[PBEsol ΔSCF on r²SCAN+rVV10 geometries] Ru(0001) with one hcp-bound O atom per four top-layer Ru atoms (2×2 periodicity), C atom (bonded to 3 H and C; C-C 1.51 Å) of intact adsorbed Hf(NEtMe)4, coverage 0.57 per nm² (remark: not checked against measurements): core-level C 1s binding-energy shift (relative to C bonded to 3 H and C in gaseous Hf(NEtMe)4, after adding the adsorbate-free surface's work function) = -0.28 eV
[HSE06 ΔSCF on r²SCAN+rVV10 geometries] clean monoclinic ZrO2(-111) slab, C atom (bonded to 3 H and Ga; one of 2 alike) of intact adsorbed GaMe3, coverage 0.75 per nm² (remark: not checked against measurements): core-level C 1s binding-energy shift (relative to C bonded to 3 H and Ga in gaseous GaMe3) = -1.02 eV
[PBEsol ΔSCF on r²SCAN+rVV10 geometries] adsorbate-free Pt (111) facet, C atom (bonded to 3 H and Si; one of 3 alike) of intact adsorbed SiMe3Cl, coverage 0.94 per nm² (remark: not checked against measurements; at best metastable, as a reacted form is lower): core-level C 1s binding-energy shift (relative to C bonded to 3 H and Si in gaseous SiMe3Cl, after adding the adsorbate-free surface's work function) = -0.86 eV
[HSE06 ΔSCF on r²SCAN+rVV10 geometries] α-cristobalite SiO2(101) with 4.9 single silanols per nm², C atom (in C7H9MgO3; bonded to H, 2 C and Mg) of the adsorbed product of the step O-Mg(EtCp)* + O3 → O-Mg(EtCpO3)* (earlier: Mg(EtCp)2 binds at O-H and loses EtCp as EtCpH), coverage 0.61 per nm² (remark: not checked against measurements; the product may have lower forms): core-level C 1s binding-energy shift (relative to C bonded to H, 2 C and Mg in gaseous Mg(EtCp)2, C-C 1.42 Å, C-Mg 2.32 Å) = -0.95 eV
[HSE06 ΔSCF on r²SCAN+rVV10 geometries] H-terminated Si(100)-(2×1) (one H per dimer atom), C atom (in C4H9O; bonded to 2 H and 2 C; one of 2 alike) of reacted butanal (turned into C4H9O (with H from the slab, on Si)), coverage 0.85 per nm² (remark: not checked against measurements; other products may be lower): core-level C 1s binding-energy shift (relative to C bonded to 2 H and 2 C in gaseous butanal, a mean over 2 such atoms) = -1.81 eV
[RPBE ΔSCF on r²SCAN+rVV10 geometries] adsorbate-free Pd (111) facet, C atom (in C5H5Mg; bonded to H, 2 C and Mg; one of 5 alike) of reacted MgCp2 (split into C5H5Mg (on Pd) and C5H5 (on Pd)), coverage 0.95 per nm² (remark: not checked against measurements; other products may be lower; a charge-transfer final state, so the main line may lie higher): core-level C 1s binding-energy shift (relative to C bonded to H, 2 C and Mg in gaseous MgCp2, after adding the adsorbate-free surface's work function) = -0.75 eV
[HSE06 ΔSCF on r²SCAN+rVV10 geometries] Ge(100)-(2×1) with every dimer capped by one OH and one H, the OH groups aligned on one side of the row, C atom (in C11H24HfN3; bonded to H, 2 C and Hf; one of 5 alike) of reacted HfCp(NMe2)3 (turned into C11H24HfN3 (with H from the slab, on O)), coverage 0.78 per nm² (remark: not checked against measurements; other products may be lower): core-level C 1s binding-energy shift (relative to C bonded to H, 2 C and Hf in gaseous HfCp(NMe2)3) = -0.73 eV
[HSE06 ΔSCF on r²SCAN+rVV10 geometries] clean (010) surface of β-Ga2O3, C atom (bonded to 3 H and C; C-C 1.52 Å) of intact adsorbed acetylacetone (enol), coverage 0.73 per nm² (remark: not checked against measurements; the surface is metastable, as it has a lower form; at best metastable, as a reacted form is lower; a bond of the surface opens): core-level C 1s binding-energy shift (relative to C bonded to 3 H and C in gaseous Hacac, 1.49 Å from its heavy neighbour) = -1.28 eV
[r²SCAN ΔSCF on r²SCAN+rVV10 geometries] hydroxylated α-Al2O3(0001) surface with 15.3 bridging OH groups per nm², C atom (in a molecule with no bond to the surface; bonded to N and 3 C; one of 2 alike) of intact adsorbed W(NtBu)2(NMe2)2, coverage 0.73 per nm² (remark: not checked against measurements): core-level C 1s binding-energy shift (relative to C bonded to N and 3 C in gaseous W(NtBu)2(NMe2)2) = -0.64 eV, initial-state part of the C 1s shift (relative to C bonded to N and 3 C in gaseous W(NtBu)2(NMe2)2) = 0.01 eV, final-state (screening) part of the C 1s shift (relative to C bonded to N and 3 C in gaseous W(NtBu)2(NMe2)2) = -0.65 eV
[HSE06 ΔSCF on r²SCAN+rVV10 geometries] bare wurtzite ZnO(10-10), C atom (in CH3; bonded to 3 H, and to Zn of the surface) of the adsorbed product of the step AlMe3 → AlMe2* + Me*, coverage 0.75 per nm² (remark: not checked against measurements; the product may have lower forms): core-level C 1s binding-energy shift (relative to C bonded to 3 H and Al in gaseous AlMe3) = -1.66 eV
[all-electron r²SCAN ΔSCF on r²SCAN+rVV10 geometries] gaseous ethylmethylamine (HNEtMe), C atom (bonded to 2 H, N and C), isolated molecule: core-level C 1s binding-energy shift (relative to C bonded to 4 H in gaseous CH4) = 0.46 eV
[HSE06 ΔSCF on r²SCAN+rVV10 geometries] hydroxylated monoclinic HfO2(-111), with 2.3 terminal OH, 2.3 bridging OH and 2.3 H2O per nm², C atom (in C4H13N2Si; bonded to 3 H and N; one of 4 alike) of the adsorbed product of the step O-H* + SiH(NMe2)3 → O-SiH(NMe2)2* + HNMe2, coverage 0.76 per nm² (remark: not checked against measurements; the product may have lower forms): core-level C 1s binding-energy shift (relative to C bonded to 3 H and N in gaseous SiH(NMe2)3) = -0.82 eV
[CCSD(T) with a fixed core hole on r²SCAN+rVV10 geometries] gaseous carbonyl sulfide (COS), C atom (bonded to O and S), isolated molecule: core-level C 1s binding-energy shift (relative to C bonded to 4 H in gaseous CH4) = 4.61 eV
[RPBE ΔSCF on r²SCAN+rVV10 geometries] adsorbate-free Ta (110) facet, C atom (in C14H17Ru; bonded to 2 H and 2 C; one of 2 alike) of reacted Ru(EtCp)2 (split into C14H17Ru (on Ta) and H (on Ta)), coverage 0.81 per nm² (remark: not checked against measurements; other products may be lower; a charge-transfer final state, so the main line may lie higher): core-level C 1s binding-energy shift (relative to C bonded to 2 H and 2 C in gaseous Ru(EtCp)2, after adding the adsorbate-free surface's work function) = -0.44 eV
[PBEsol ΔSCF on r²SCAN+rVV10 geometries] hydroxylated rutile SnO2(110), with 4.7 terminal OH and 4.7 bridging OH per nm², C atom (in C2H5O; bonded to 3 H and C) of the adsorbed product of the step OH* + EtOH → OEt* + H2O, coverage 0.78 per nm² (remark: not checked against measurements; the product may have lower forms): core-level C 1s binding-energy shift (relative to C bonded to 3 H and C in gaseous EtOH) = -1.05 eV
[PBEsol ΔSCF on HSE06 geometries] SiO2 on 4H-SiC(1-100), C atom (bonded to 4 Si at 1.84 to 1.89 Å; 1.9 Å from the defect's centre; 0.3 Å into the 4H-SiC from the interface) at a Si dangling bond (backed by three C) (charge 0; spin moment 1 μB; 0.3 Å into the 4H-SiC from the interface) in a stack (remark: atoms' shifts narrowly missed their lab check; one small model of the interface; the mean of any spin-split line): core-level C 1s binding-energy shift (relative to the mean line inside the 4H-SiC without the defect) = 0.18 eV